{"compound": "h-BN", "space_group": "P63/mmc", "system": "vacancy of B next to interstitial H, at the measured lattice, charge -1, spin 1/2, about C2v symmetry, nucleus: N with 1 H at 1.02 Å and 2 B at 1.40 Å, 2.7 Å from the atom with the most spin", "method": "r2SCAN on HSE06 geometries", "CQ(¹⁴N) [MHz]": -0.15, "spin density integrated over the atom's Voronoi cell [electrons]": -0.004}